First-principles data

Q: What does rev-vdW-DF2 give for an ordered monolayer of the phosphonic acid C4H11O3P (R-PO(OH)2 → RPO3H* + ½ H2, R = butyl) on pristine Al(111) (grafting density 4.15 molecules/nm², 2 per simulation cell) (remark: this kind of calculation missed its lab check; such changes were mostly too negative; a thicker slab binds a little more weakly)?
A: The coating-induced work function change is -1.76 eV.